{"formula": "Nb at the Σ5 (210)[001] symmetric tilt grain boundary in fcc Rh", "case": "substituting for Rh 2.8 Å from the boundary plane, one solute atom per 0.81 nm²", "xc": "r2SCAN", "remark": "this method missed its lab check", "dopant or impurity segregation energy, bulk Rh substitutional site as zero (negative if trapped) [eV]": -0.11}
{"formula": "Ru at the coincidence-site interface joining Rh(111) to TiN(001)", "case": "substituting on the most compressed Rh site, one solute atom per 1.00 nm², matched at 16:11 surface cells, rotated by 4.3°, TiN strained by 2.4% and -0.8%", "xc": "r2SCAN", "remark": "not checked against measurements; an idealized interface, with no sites tried inside the TiN", "dopant or impurity segregation energy, bulk Rh substitutional site as zero (negative if trapped) [eV]": 0.03}
{"formula": "Pd at the Rh(111)/α-quartz SiO2(0001) coincidence interface with O-terminated SiO2", "case": "substituting on the most compressed Rh site, one solute atom per 0.81 nm², matched at 13:4 surface cells, rotated by 13.9°, SiO2 strained by -1.5% and -1.5%", "xc": "r2SCAN", "remark": "not checked against measurements; an idealized interface, with no sites tried inside the SiO2", "dopant or impurity segregation energy, bulk Rh substitutional site as zero (negative if trapped) [eV]": -0.02}
{"formula": "Ta at the Rh(111)‖3C-SiC(111) coincidence interface, SiC being Si-terminated", "case": "substituting for Rh 1.0 Å from the interface plane, one solute atom per 0.75 nm², matched at 4:3 surface cells, rotated by 30°, SiC strained by 0.7% and 0.7%", "xc": "r2SCAN", "remark": "not checked against measurements; an idealized interface, with no sites tried inside the SiC", "dopant or impurity segregation energy, bulk Rh substitutional site as zero (negative if trapped) [eV]": 0.12}
{"formula": "Ni at the coincidence interface of Rh(111) with N-terminated wurtzite AlN(000-1)", "case": "one solute atom per 0.75 nm², matched at 4:3 surface cells, rotated by 30°, AlN strained by -0.1% and -0.1%", "xc": "PBEsol", "remark": "not checked against measurements; an idealized interface, with no sites tried inside the AlN", "solute binding energy at the most stable site relative to a substitutional site in bulk Rh, negative if bound [eV]": -0.34}
{"formula": "Pd at the Rh(111)/β-Si3N4(0001) coincidence interface", "case": "substituting on the most compressed Rh site, one solute atom per 1.56 nm², matched at 25:3 surface cells, rotated by 30°, Si3N4 strained by 2% and 2%", "xc": "r2SCAN", "remark": "not checked against measurements; an idealized interface, with no sites tried inside the Si3N4", "dopant or impurity segregation energy, bulk Rh substitutional site as zero (negative if trapped) [eV]": 0.06}
{"formula": "P at the coincidence interface of Rh(111) with Ti(0001)", "case": "substituting on the most compressed Rh site, one solute atom per 1.00 nm², matched at 16:13 surface cells, rotated by 13.9°, Ti strained by 1.6% and 1.6%", "xc": "r2SCAN", "remark": "not checked against measurements; an idealized interface, with no sites tried inside the Ti", "dopant or impurity segregation energy, bulk Rh substitutional site as zero (negative if trapped) [eV]": -0.23}
{"formula": "interfacial Ag in the Rh(111)/Ta-TaN(0001) coincidence interface (Ta-terminated TaN, WC structure type)", "case": "substituting for Rh 3.3 Å from the interface plane, one solute atom per 1.00 nm², matched at 16:13 surface cells, rotated by 13.9°, TaN strained by 1.5% and 1.5%", "xc": "r2SCAN", "remark": "not checked against measurements; an idealized interface, with no sites tried inside the TaN", "dopant or impurity segregation energy, bulk Rh substitutional site as zero (negative if trapped) [eV]": -0.38}